First-principles data

When CaPt2InSn (P21/m) is calculated with DFT-r2SCAN, the Ca 3d PDOS at E_F (states/eV/Ca atom) is 0.32, the Pt 5d PDOS at E_F (states/eV/Pt atom) is 0.24, the In 5s PDOS at E_F (states/eV/In atom) is 0.054, the In 5p PDOS at E_F (states/eV/In atom) is 0.52, the Sn 5s PDOS at E_F (states/eV/Sn atom) is 0.079 and the Sn 5p PDOS at E_F (states/eV/Sn atom) is 0.43.
When monoclinic NiPdAu₂O₄ (C2/m) is calculated with r2SCAN+U, the d(log moment)/d(log volume) is 0.02 and the bulk modulus (K) is 152 GPa.